| formula | symmetry | system | theory | E_vac − E_CBM [eV] | measured |
|---|---|---|---|---|---|
| alpha-germanium telluride | R3m | (11-20) slab, 16.9-Å-thick slab | PBEsol | 4.13 | GeTe (R3m): electron affinity = 4.2 eV (2e+20 carriers per cm³, from Al-Al2O3-GeTe junction, tunnelling) |
| aluminum nitride | - | 2D sheet | HSE06 | 2.08 | - |
| ordered Mg₀.₅Zn₀.₅O | - | film with its surfaces parallel to the (11-20) planes, slab thickness ca. 8 Å, Miller indices {110} in the underlying cubic lattice, Ni substitution at the outermost Mg positions | PBE | 4.89 | - |
| 2H delafossite GaCuO₂ | - | (10-10) slab, 7.9-Å-thick slab | r2SCAN+D3(BJ)-ATM | 4.04 | - |